First-principles data

K2NaCl3 [P-3m1], (10-12) surface by DFT (r2SCAN) => surface energy per unit area 0.15 J m⁻²
GdPdZn2 intermetallic [Cmcm], (041) surface plane by DFT (r2SCAN) => electron work function 3.48 eV
barium cobalt phosphide (BaCo5P3) [Cmcm], (021) surface plane by DFT (r2SCAN) => surface energy per unit area 1.45 J m⁻²
Lu6Ni2Sn intermetallic [Immm], (011) surface plane, nonmagnetic calculation by DFT (PBEsol) => surface energy per unit area 1.35 J m⁻²